Calculated properties

TaIrSi [Pnma]; a learned potential, Reuss's bound at 300 K, on a structure that the potential relaxed and DFT didn't; MLFF Reuss bound on the bulk modulus at T = 300 K 265.2 GPa
VF2 [P-3m1], temperature: 300; HSE06+D3; fractional four-phonon scattering rate Γ4/Γ_tot of heat-carrying phonons at 300 K from the HSE06 Boltzmann transport equation (BTE) 10.0 %; mean free path above which phonons carry half of the heat at 300 K (Boltzmann transport, HSE06) 27.5 nm
PbCu2GeS4 [P3121]; HSE; E_form -0.46 eV/atom
HfAu2MgS4 [P2/m, monoclinic]; HSE; computed minimum direct energy gap 1.65 eV; density 6.65 g/cm^3; decomposition energy (negative if stable) 62 meV per atom
Ga4OSe4 [P2/m, monoclinic]; r²SCAN; computed band gap 2.27 eV
CdZnSi2P4 [I-4]; r2SCAN+rVV10; E_form -0.32 eV/atom
nitrogen oxide trifluoride(12-32) [R3m, rhombohedral]; r2SCAN+rVV10; E_surf 0.07 J/m^2
ReNb3 [Pm-3n, cubic]; r²SCAN; net magnetic moment μ 0.00 Bohr magnetons per atom
vanadium disilicide [Fddd, orthorhombic], spin-orbit: if heavy; isotropic Eliashberg theory in r2SCAN; isotropic Eliashberg Tc 0.0 K
In5As3P2 [R3m], wavelength: 850, thickness: 1500, diameter: 30, bias: 3, gap: HSE06, bands: hse06; HSE06, with r2SCAN's spin-orbit correction; computed energy gap of the photodiode's absorbing layer 0.64 eV
tetragonal VPbO3; r2SCAN+U; net magnetic moment μ 0.00 Bohr magnetons per atom
Ba6Sn2NCl [P21/c]; HSEsol; computed band gap 0.79 eV
PdBa2(102) [I4_1/amd, tetragonal]; GGA-PBEsol; work function φ 2.45 eV
VTiLa2O6 [P2_1/c, monoclinic]; r2SCAN+U; E_form -3.46 eV/atom
BiMg2N [P6_3/mmc, hexagonal]; G₀W₀@r2SCAN; G0W0 electron lifetime at 2 eV 12.8 fs; G₀W₀ IMFP for 2 eV electrons 15.4 nm; G₀W₀ IMFP for 5 eV electrons 3.5 nm; inelastic lifetime τ of 2 eV holes in the G0W0 approximation 28.3 fs; hole λ_inel (2 eV, G₀W₀) 14.1 nm
Sr2LaY2Se4I2 [I4mm]; r2SCAN+rVV10 (remark: the magnetic order is undecided); net magnetic moment μ 0.03 Bohr magnetons per atom
manganese dichloride [Fd-3m, cubic]; r2SCAN+U+rVV10 (remark: the magnetic order is undecided); max. atomic moment 4.50 μ_B; saturation magnetic polarisation Js 0.84 T; energetic preference for ferromagnetism over the lowest-lying alternative ordering 0.0 meV per magnetic atom
scheelite-type HfSiO4 [I41/a]; r²SCAN; net magnetic moment μ 0.00 Bohr magnetons per atom
Be2ZnHgTe4 [I-4, tetragonal]; HSE06 with spin-orbit coupling where it matters, at 300 K; hole density-of-states effective mass (HSE06) 0.42 m_0; m*_DOS,e (HSE06) 0.54 m_0
HgCuAgGeTe4 [I-4, tetragonal]; r2SCAN+rVV10 (remark: only rough, in a semimetal); intermediate-to-maximum principal plasma frequency ratio 1
Cs2NaP3O6S3 [P213]; r²SCAN; net magnetic moment μ 0.00 Bohr magnetons per atom
CaY4Ga3 [I4/mcm]; r²SCAN; net magnetic moment μ 0.10 Bohr magnetons per atom
cobalt monogermanide [P-62m, hexagonal]; r²SCAN; density 8.09 g/cm^3; crystal binding energy relative to isolated atoms 4.38 eV/atom; DOS(EF) 0.271 per eV per atom [observed: CoGe (Ni3Sn4 type, C2/m): density = 8.24 g/cm³ (pycnometric)]
BeZn3S4 [P-43m, cubic], temperature: 300; Boltzmann equation in r2SCAN; direction-averaged lattice contribution to the thermal conductivity at 300 K from Boltzmann transport theory at the r2SCAN level 17.96 W/m·K; κ_lat along the lowest-conductivity axis (T = 300 K, r²SCAN) 18.0 W/m·K; κL,max/κL,min at 300 K (r2SCAN, BTE) 1.00; average frequency-normalised phonon linewidth at 300 K (Boltzmann transport, r2SCAN) 0.83 %; fraction of the phonon thermal conductivity carried by interband tunneling at 300 K (r2SCAN BTE) 1.03 %